First-principles data

formula, space group, system, method, result, expt.
tetragonal Cs2SnCl3Br, "I4mm, tetragonal", -, r2SCAN+SOC, hole conductivity effective mass (directional harmonic mean) 0.235 m_e, -
cubic V3Mo(110) surface, "Fm-3m, cubic", 6.4 Å thin film, HISS, density of electronic states g(E) within roughly 0.2 eV on either side of the Fermi level 0.849 states/eV per atom, -
Y2TeS, R3m, "(11-20) surface, 9.9 Å film", WC, density of electronic states g(E) within roughly 0.2 eV on either side of the Fermi level 0.714 states/eV per atom, -
chalcopyrite AgGaS2, -, "Hg_Ag defect, 1-in-8 replacement", HSE06, calculated widest DOS gap near the Fermi level EF 1.698 eV; calculated energy gap between occupied and unoccupied states 0.000 eV, "undoped AgGaS2 (chalcopyrite, I-42d): band gap = 2.7 eV (298 K)"